Nb<sub>2</sub>Ta<sub>2</sub>HfC<sub>5</sub> (Cm); r²SCAN; density of states within about 0.2 eV of the Fermi level 0.298 states/eV per atom